DFT results

Ba2PbSnO6 [P4/mmm, no. 123], under uniaxial strain of -1.5% in the [100] direction by PBEsol => energy relative to the unstrained cell 2.220 meV/atom, uniaxial stress, positive in tension -3.033 GPa
SnTe2 [Fd-3m, no. 227], (001)-plane biaxial strain: -1.5% by r²SCAN (remark: doubtful: it includes the strain energy of another functional's geometry) => energy relative to the unstrained cell 11.27 meV/atom
SnGe2SiO8 [Immm], +4.5% uniaxial strain along [001], other dimensions held by rigid-ion Morse (force field) => energy relative to the unstrained cell 22.59 meV/atom, uniaxial stress, positive in tension 15.21 GPa
SiGe [R-3m, no. 166], (11-20)-plane biaxial strain: -1.5% by MACE-MPA-0 (machine-learned potential) => energy relative to the unstrained cell 4.980 meV/atom, mean in-plane stress, positive in tension -2.486 GPa
zincblende InP [F-43m, no. 216], +2.4% biaxial strain in (110), no Poisson relaxation by vdW-DF-cx => energy relative to the unstrained cell 13.29 meV/atom, mean in-plane stress, positive in tension 3.216 GPa
Li3Al2 [R-3m, no. 166], +3% biaxial strain in (0001), no Poisson relaxation by PET-MAD-S 1.6 (machine-learned potential) => energy relative to the unstrained cell 10.97 meV/atom, mean in-plane stress, positive in tension 3.365 GPa
Pt2Ni3Cu5 [C2/m], -1.5% uniaxial strain along [100] by PBE => energy relative to the unstrained cell 1.914 meV/atom, uniaxial stress, positive in tension -3.203 GPa
SnGeO4 [Cmmm, no. 65], under uniaxial strain of -1.2% in the [010] direction by PBE+D3 => energy relative to the unstrained cell 1.817 meV/atom, uniaxial stress, positive in tension -4.415 GPa